DFT results

At the DFT-PBEsol level, the (010) surface plane of ScO2 (scandium dioxide) (C2/m, monoclinic) (6.7 Å film) shows a conduction band minimum below the vacuum level of 1.84 eV.

At the r2SCAN+rVV10 level, TiTaNiAu (P4mm) shows a theoretical energy band gap of 0.00 eV.

According to DFT-r2SCAN, the point defect V_Al⁰ (site 2 of 3) in Sr2Pt3NiAl4 (P-4m2, tetragonal) (30-atom cell, from the pure elements) has a formation energy E_f of 2.09 eV.

At the DFT-PBEsol level, the point defect Pb_Ag in Mg2AgInSe4 (Cm, monoclinic) (1 in 4) shows a theoretical highest occupied to lowest unoccupied eigenvalue gap of 0.000 eV.